DFT results

We ran transition-state theory on HSE06-D3(BJ)//r2SCAN+rVV10 on the reaction HfCl4 → HfCl3* + Cl* (opening one of the surface's Si-O bonds) on a-SiO₂ substrate with 4.1 Si-CH₃ sites per square nanometre (surface cell area 1.45 nm², p = 10 Pa) (remark: r2SCAN+rVV10 missed its lab check on sticking probabilities; an unconfirmed saddle; may include the release of crowding strain; one patch of a glass that a learned potential made; the slab may have a lower form; with estimated vibrations) and found that its activation energy of the reaction from the adsorbed state, from the local Arrhenius slope at 250 °C is 1.98 eV, its log10 of the surface reaction rate constant relative to the adsorbed state, k in s⁻¹, T = 250 °C is -5.9, its log10 of the reverse rate constant in s⁻¹ at 250 °C is -10.5 and its log10 of the reactive sticking probability at 250 °C is -13.5.